LaNi4Ga (P-6m2, #187) was studied in DFT-PBE, where its density of states within about 0.4 eV of the Fermi level equals 0.694 states/eV per atom. Within DFT (r2SCAN), Cd on the Al site (Cd_Al) in D0c Pt3Al (1 in 8) (remark: doubtful: the average over energy may be far from the value at the Fermi level itself, and can even change the other way) is found to have a density of states within about 0.4 eV of the Fermi level of 0.564 states/eV per atom. Within DFT (r2SCAN), the Sn2Pb3Si3 (11-20) surface (P3m1, #156) (6.6 Å film) is found to have a surface energy of 0.25 J/m². Within DFT-PBEsol, Ag3Cd3Sn2 (Pmm2, #25) is found to have a lattice constant a of 4.616 Å, a lattice constant b of 5.951 Å and a lattice constant c of 6.018 Å. The neutral O vacancy (V_O) (6-fold site) in Sr2RuNbO6 (I4/m, #87) (30-atom cell) was studied in DFT-PBE, where its mean outward shift of the defect site's first shell of neighbours equals -0.078 Å and its largest shift of a host atom equals 0.207 Å. MgCdSe2O8 (C2/m, #12) was studied in rSCAN (remark: doubtful: it includes the strain energy of another functional's geometry), where its formation energy equals -1.31 eV per atom. Sc3In2Ga3BAl3N12 (P3, #143) was studied in DFT-PBEsol, where its longitudinal speed of sound in a polycrystal equals 7.438 km/s, its transverse speed of sound in a polycrystal equals 3.828 km/s and its elastic Debye temperature equals 560.0 K. BaSrHfSnO6 (I-4, #82) was studied in DFT-PBEsol, where its density equals 7.432 g/cm³, its mean distance to the nearest neighbour equals 2.193 Å, its lattice constant a equals 5.781 Å, its lattice constant c equals 8.265 Å, its mean distance from Hf to its 6 nearest neighbours equals 2.063 Å and its mean distance from Sn to its 6 nearest neighbours equals 2.069 Å. Within DFT (r2SCAN), the neutral Bi vacancy (V_Bi) (site 2 of 3) in trigonal platinum dibismuthide (P31m, #157) (27-atom cell, Pt-rich) is found to have a formation energy of 1.14 eV. The (11-20) surface of CoPtNi (P3m1) (6.6 Å film) was studied in MACE-MPA-0 (machine-learned potential), where its surface energy equals 2.09 J/m². Within DFT-PBEsol, Co2GaAl2 (P3m1, #156) is found to have a lattice constant a of 3.980 Å and a lattice constant c of 4.826 Å. Within DFT (r2SCAN), As on the Ge site (As_Ge) (site 7 of 8) in Ge2Si (Pm, #6) (1 in 16) is found to have a lattice constant a of 5.559 Å, a lattice constant b of 3.989 Å, a lattice constant c of 11.81 Å, a mean distance from the doped site to its 4 nearest neighbours of 2.463 Å and a change in volume per atom of 0.330 %. Within revPBE, the Y3AlO6 (010) surface (Cm, #8) (5.2 Å film) is found to have an ionization energy of 4.37 eV. Within DFT-PBEsol, the neutral O vacancy (V_O) (3-fold site) in NaLiTaNbO6 (R3, #146) (40-atom cell) is found to have a mean outward shift of the defect site's first shell of neighbours of 0.082 Å and a largest shift of a host atom of 0.200 Å. Within DFT-PBEsol, neutral Sn on the Li site (Sn_Li) (site 1 of 6) in Li7Sn2 (Cmmm, #65) (36-atom cell, Li-rich) is found to have a formation energy of 2.70 eV. The neutral N vacancy (V_N) (next to 4 In and 2 Sc) in Sc3In2N5 (C2/m, #12) (30-atom cell, from the pure elements) was studied in PET-OMAD-S (machine-learned potential), where its formation energy equals 1.71 eV. Within WC, a (001) thin film of lanthanum monotelluride (about 10 Å thick, with Ce for the outermost La) is found to have a computed band gap of 0.00 eV. Within DFT-PBE, Pb on the Sc site (Pb_Sc) in a sheet of ScSbS3 (25% Pb) (remark: doubtful: the moment doesn't fit the electron count, so bands are partly filled on this k-mesh) is found to have a net spin moment of the cell of 0.555 μB and a largest spin moment on one atom of 0.101 μB. Within PBE+D3(BJ), a neutral Se-on-Ta antisite in TaMoS2Se2 (P-6m2) (24-atom cell, from the pure elements) is found to have a formation energy of 4.79 eV. Within PBE+D3(BJ), HfTiS2Se2 (Pm, #6) is found to have a mean spacing of the layers of 5.818 Å. Within DFT-PBEsol, the HfTiSi (001) surface (Cmcm, #63) (4.3 Å film) is found to have a computed band gap of 0.00 eV. Within DFT-PBEsol, Al on the Ga site (Al_Ga) in gallium arsenide (P3m1, #156) (1 in 18) is found to have a lattice constant a of 4.012 Å, a lattice constant c of 6.602 Å, a mean distance from the doped site to its 4 nearest neighbours of 2.458 Å and a change in volume per atom of 0.024 %. Within DFT-PBEsol, P on the Se site (P_Se) in potassium selenide (I4/mmm, #139) (under +1.5% of biaxial strain in the (001) plane, 1 in 8) is found to have a substitution energy of 3.31 eV. Si2CGe (P-4m2, #115) was studied in SCAN, where its density of states within about 0.2 eV of the Fermi level equals 0.057 states/eV per atom. Within MS2, the AlB2-type scandium diboride (11-20) surface (7.8 Å film) (remark: doubtful: it includes the strain energy of another functional's geometry) is found to have a surface energy of 3.20 J/m². Within DFT-PBE, the VWN2 (100) surface (Imm2, #44) (7.1 Å film) is found to have a surface energy of 2.56 J/m². Within r²SCAN+D3(BJ), TaWMo2S8 (P3m1, #156) is found to have a density of states within about 0.4 eV of the Fermi level of 0.178 states/eV per atom. the CeSn3 (111) surface (Pm-3m, #221) (10.9 Å film) was studied in r²SCAN+D3(BJ), where its density of states within about 0.2 eV of the Fermi level equals 1.489 states/eV per atom. Within DFT-PBEsol, MgCdZn2S4 (P3m1, #156) is found to have a computed band gap of 1.77 eV. Pt on the Ti site (Pt_Ti) in Sr2TiFeO6 (P4/mmm, #123) (1 in 4) was studied in DFT (LDA) (remark: doubtful: it includes the strain energy of another functional's geometry), where its substitution energy equals 8.71 eV. The (111) surface of CuAl3 (Pm-3m) (9.1 Å film) was studied in DFT-PBE (remark: doubtful), where its density of states within about 0.2 eV of the Fermi level equals 0.393 states/eV per atom. Within DFT-PBEsol, Al5BO (C2, #5) is found to have a density of states within about 0.4 eV of the Fermi level of 0.145 states/eV per atom and an energy of mixing from B6O and Al6O in the R-3m structure of 115.8 meV/atom.